| Formula | Case | Theory | Result |
|---|---|---|---|
| the gas-phase protolysis Rh(C2H4)2Cp + CH3SH → Rh(C2H4)2(CH3S) + CpH | - | ωB97X-D3(BJ) | length of the reacting Rh–C bond in the first reactant 2.20 Å; Rh-C Mayer BO (reacting bond, reactant 1) 1.83; Hirshfeld charge of Rh in the first reactant 0.37 e; R_H–S (reacting bond in reactant 2) 1.34 Å; Mayer's bond order for the reacting hydrogen-sulfur bond in the second-listed reactant 0.98 |
| product complex of the gas-phase protolysis Rh(C2H4)2Cp + PH3 → Rh(C2H4)2(PH2) + CpH | in the singlet electronic state | ωB97X-D3(BJ) | Rh–C distance (bond broken in the reaction) 2.15 Å; Mayer bond order of the Rh–C bond broken in the reaction 1.24; H–P distance (bond broken in the reaction) 4.76 Å; Mayer bond order of the H–P bond broken in the reaction 0.00; Rh–P distance (bond formed in the reaction) 2.25 Å; MBO of the Rh–P bond that forms in the reaction 1.15 |